BaMgSe₆Sn₂ in P1̄, no. 2 was studied in r2SCAN, where its magnetic moment per atom equals 0.00 μ_B/atom.
Within r2SCAN+U, CuFMnO₅W in Pna2₁, no. 33 (remark: not an altermagnet) is found to have a current spin polarization along the optimal direction of 0.00 %, a largest altermagnetic band splitting of 0.00 eV and an average altermagnetic (AM) splitting of opposite-spin bands of 0.000 eV.
BiO₄Ru in Pbcn, no. 60 was studied in r2SCAN, where its theoretical density equals 7.63 g/cm³, its energy relative to competing phases equals -36 meV per atom and its cohesion energy equals 4.53 eV per atom.
Within HSE06+D3, Re(NH₃)₂O(OH)₂·2H₂O in C2, no. 5 is found to have a computed bandgap energy of 2.06 eV.
Pt₃Sn₂Zn₅ in P6₃/mmc, no. 194 was studied in r2SCAN, where its cell volume per atom equals 17.9 Å³ per atom.
Within BEEF-vdW, CuZn2AlTe4 in I-42m is found to have a computed bandgap energy of 0.94 eV.
Within r2SCAN, Fe3Ge2 in P-6m2 is found to have a ΔHf of 0.03 eV per atom.
In experiments on ClKO3 (monoclinic, P21/m), the density is 2.32 g/cm³. ClKO₃ in P6̄, no. 174 was studied in r2SCAN, where its theoretical density equals 1.84 g/cm³, its energy relative to competing phases equals 116 meV per atom and its cohesion energy equals 2.93 eV per atom.
Within r2SCAN+rVV10, In2UO6 in P321 is found to have a ΔHf of -2.46 eV per atom.
NaCuIn2Te4 in I-4 was studied in r2SCAN+rVV10, where its shear modulus μ equals 10 GPa and its Young's modulus (Y) equals 28 GPa.
Within r2SCAN, the (101̄1) face of Co₄Fe₃ in R3, no. 146 is found to have a γ_surf of 2.63 J m⁻².
Co₃Ge in P6₃/mmc, no. 194 was studied in r2SCAN, where its theoretical density equals 9.19 g/cm³, its cohesion energy equals 4.43 eV per atom and its DOS at EF equals 0.82 per eV per atom.
Ni₂S₃ in Pmmn, no. 59 was studied in r2SCAN+rVV10, where its ΔHf equals -0.30 eV per atom.
GeO₄Sn in P2/c, no. 13 was studied in r2SCAN+rVV10, where its ΔHf equals -1.88 eV per atom.
Al₃CuO₆ in Pna2₁, no. 33 was studied in r2SCAN, where its magnetic moment per atom equals 0.00 μ_B/atom.
Within r2SCAN, CuSbSe in Pmn2₁, no. 31 is found to have a cell volume per atom of 21.4 Å³ per atom.